Simulation summary

Task: estimate the r2SCAN result for tetragonal AlCo2Nb in P4/mmm.
Answer: near-Fermi-level density of states (DOS, window half-width ≈ 0.2 eV) 0.672 states/eV per atom and mean Fermi speed 4.229 10⁵ m/s

Q: What does LDA give for tetragonal Fe2PCl in P4mm (uniaxial [110] strain of +2%, laterally clamped)?
A: The near-Fermi-level density of states (DOS, window half-width ≈ 0.2 eV) is 0.783 states/eV per atom, the mean Fermi speed is 2.244 10⁵ m/s, the spin polarization near E_F is -28.65 % and the largest single-site spin moment (m_max) is 2.021 μB.

Q: What does PBE+D3 give for rhombohedral PbSiSb2 in R3m?
A: The near-Fermi-level density of states (DOS, window half-width ≈ 0.2 eV) is 0.410 states/eV per atom and the mean Fermi speed is 6.477 10⁵ m/s.

Task: estimate the SCAN result for tetragonal AlCdZn in P4mm (uniaxial [110] strain of -3%, laterally clamped).
Answer: near-Fermi-level density of states (DOS, window half-width ≈ 0.2 eV) 0.247 states/eV per atom and mean Fermi speed 10.88 10⁵ m/s

Q: What does revTPSS give for cubic ScInO3 in Pm-3m?
A: The near-Fermi-level density of states (DOS, window half-width ≈ 0.2 eV) is 0.458 states/eV per atom.

Task: estimate the PBEsol result for BaSc2Zr in P-6m2.
Answer: near-Fermi-level density of states (DOS, window half-width ≈ 0.2 eV) 1.453 states/eV per atom

Task: estimate the LDA result for Cr3Si-type PtV3.
Answer: near-Fermi-level density of states (DOS, window half-width ≈ 0.2 eV) 1.411 states/eV per atom

Task: estimate the LDA result for cubic Se in Pm-3m.
Answer: near-Fermi-level density of states (DOS, window half-width ≈ 0.2 eV) 0.481 states/eV per atom and mean Fermi speed 16.39 10⁵ m/s

Q: What does LDA give for cubic In2O in Pn-3m (at 2 GPa)?
A: The near-Fermi-level density of states (DOS, window half-width ≈ 0.2 eV) is 0.504 states/eV per atom.

Q: What does PBE+D3(BJ) give for monoclinic PtTiTe4 in P2/m?
A: The near-Fermi-level density of states (DOS, window half-width ≈ 0.2 eV) is 0.591 states/eV per atom, the spin polarization near E_F is 19.21 % and the largest single-site spin moment (m_max) is 0.183 μB.

Q: What does PW91 give for tetragonal FeMnNi2 in P4/mmm?
A: The near-Fermi-level density of states (DOS, window half-width ≈ 0.2 eV) is 0.762 states/eV per atom, the mean Fermi speed is 3.432 10⁵ m/s, the spin polarization near E_F is -38.60 % and the largest single-site spin moment (m_max) is 3.363 μB.

Q: What does revPBE give for a sheet of TiSnSe4 (remark: doubtful)?
A: The near-Fermi-level density of states (DOS, window half-width ≈ 0.2 eV) is 0.207 states/eV per atom.

Q: What does LDA give for 1T-PdTe2?
A: The near-Fermi-level density of states (DOS, window half-width ≈ 0.2 eV) is 0.502 states/eV per atom.

Q: What does PBEsol give for orthorhombic Re3B in Cmcm?
A: The near-Fermi-level density of states (DOS, window half-width ≈ 0.2 eV) is 0.555 states/eV per atom.

Task: estimate the PBEsol result for CuGa2SiN4 in P-6m2.
Answer: near-Fermi-level density of states (DOS, window half-width ≈ 0.2 eV) 0.178 states/eV per atom

Q: What does r2SCAN give for TaWSSe3 in P3m1?
A: The near-Fermi-level density of states (DOS, window half-width ≈ 0.2 eV) is 0.412 states/eV per atom.

Task: estimate the AM05 result for RuRh in P2/m (on the lattice of RuCo).
Answer: near-Fermi-level density of states (DOS, window half-width ≈ 0.2 eV) 0.850 states/eV per atom

Q: What does PBEsol give for orthorhombic AlCuCo in Imma (at 8 GPa)?
A: The near-Fermi-level density of states (DOS, window half-width ≈ 0.2 eV) is 0.598 states/eV per atom, the spin polarization near E_F is -33.20 % and the largest single-site spin moment (m_max) is 0.946 μB.

Q: What does PBEsol give for HfN in F-43m (+1% biaxial strain in the (110) plane)?
A: The near-Fermi-level density of states (DOS, window half-width ≈ 0.2 eV) is 0.323 states/eV per atom, the mean Fermi speed is 7.419 10⁵ m/s, the E_strain is 2.835 meV/atom and the average in-plane stress (tensile positive) is 3.435 GPa.

Task: estimate the PBEsol result for tetragonal Ni3Pt3CoMn in P4mm.
Answer: near-Fermi-level density of states (DOS, window half-width ≈ 0.2 eV) 1.255 states/eV per atom, spin polarization near E_F -48.52 % and largest single-site spin moment (m_max) 3.377 μB

Q: What does PBEsol give for tetragonal Ga2AsSb in P-4m2?
A: The near-Fermi-level density of states (DOS, window half-width ≈ 0.2 eV) is 0.401 states/eV per atom.

Q: What does PBE+D3(BJ) give for Ti2SSe3 in P3m1 (remark: doubtful)?
A: The near-Fermi-level density of states (DOS, window half-width ≈ 0.2 eV) is 0.292 states/eV per atom.

Task: estimate the r2SCAN result for tetragonal NbHfPb2O6 in I4mm (at 5 GPa).
Answer: near-Fermi-level density of states (DOS, window half-width ≈ 0.2 eV) 0.423 states/eV per atom

Q: What does revPBE give for orthorhombic CoPtGeSi in Pmc21 (under uniaxial strain of -4.5% in the [100] direction)?
A: The near-Fermi-level density of states (DOS, window half-width ≈ 0.2 eV) is 0.316 states/eV per atom.

Q: What does PBEsol give for PtAg2H2 in Immm (-0.75% uniaxial strain along [010])?
A: The near-Fermi-level density of states (DOS, window half-width ≈ 0.2 eV) is 0.158 states/eV per atom, the E_strain is 0.065 meV/atom and the applied uniaxial stress (σ > 0 for tension) is -0.236 GPa.

Q: What does r2SCAN give for monoclinic Al5Ni in C2/m (ε_biax = +4.5% in the (001) plane)?
A: The near-Fermi-level density of states (DOS, window half-width ≈ 0.2 eV) is 0.405 states/eV per atom and the average in-plane stress (tensile positive) is 6.083 GPa.

Q: What does PBE give for orthorhombic MoNb in Cmmm?
A: The near-Fermi-level density of states (DOS, window half-width ≈ 0.2 eV) is 0.640 states/eV per atom and the mean Fermi speed is 7.487 10⁵ m/s.

Q: What does AM05 give for rhombohedral MgAg in R-3m?
A: The near-Fermi-level density of states (DOS, window half-width ≈ 0.2 eV) is 0.307 states/eV per atom, the Drude plasma energy ħω_p averaged over directions is 8.346 eV, the intraband plasma frequency ω_p (E ∥ ab) is 8.120 eV, the Drude ħω_p (c-axis component) is 8.780 eV, the orientationally averaged ρλ figure of merit is 9.161 10⁻¹⁶ Ω m² and the basal-plane ρλ is 9.228 10⁻¹⁶ Ω m².

Task: estimate the WC result for hexagonal VTa4N5 in P-6m2 (+1.6% biaxial strain in (0001), no Poisson relaxation).
Answer: near-Fermi-level density of states (DOS, window half-width ≈ 0.2 eV) 0.080 states/eV per atom

Q: What does PBE give for rhombohedral NbHf4N5 in R-3m (in the Ti4NbN5 lattice)?
A: The near-Fermi-level density of states (DOS, window half-width ≈ 0.2 eV) is 0.285 states/eV per atom.

Q: What does WC give for orthorhombic InBAsP in Pmm2 (remark: doubtful)?
A: The near-Fermi-level density of states (DOS, window half-width ≈ 0.2 eV) is 0.092 states/eV per atom.

Q: What does PBEsol give for L12 Co3Nb in Pm-3m (-3% biaxial strain in (001), no Poisson relaxation)?
A: The near-Fermi-level density of states (DOS, window half-width ≈ 0.2 eV) is 0.861 states/eV per atom, the mean Fermi speed is 2.941 10⁵ m/s, the E_strain is 41.31 meV/atom and the average in-plane stress (tensile positive) is -20.77 GPa.